When the initial uptake of RuO4 after the inhibitor acetic acid (100 Pa; a layer with a one-molecule gap in each cell wherever it stays, which leaves SiOCH with none) on clean Cu(111) vs. SiOCH modelled as methylated a-SiO2 with 2.8 Si-CH3/nm² and 1.4 OH/nm² (P_prec = 10 Pa) is calculated with transition-state theory on r2SCAN+rVV10 (no better than guessing on published processes) (remark: this method missed its lab check on sticking probabilities; first steps on ideal surfaces, not a film's selectivity; one patch of a glass that a learned potential made; the slab may have a lower form; this approach missed its lab check on selectivity; uptake on Cu(111) is rough; uptake on SiOCH may be too low), the log10 of the relative uptake rate on Cu(111) versus SiOCH at 150 °C is 13.2, the log10 of the relative uptake rate on Cu(111) versus SiOCH at 250 °C is 11.5 and the log10 of the relative uptake rate on Cu(111) versus SiOCH at 350 °C is 10.2.